Simulation summary

crystal, symmetry, method, AFQMC cohesive energy [eV/atom], fraction of the cohesive energy due to electron correlation [%]
CaAl2Sb2O7, R32, AFQMC on cohesion (with the RPA's size correction), 5.33, 37
InZn2LiSe4, I-42m, AFQMC on cohesion (with the RPA's size correction), 3.13, 37
Mg2Si2AsP3, C2, AFQMC on cohesion (with the RPA's size correction), 3.76, 43.1
SrSi7P10, P1, AFQMC on cohesion (with the RPA's size correction), 4.254, 47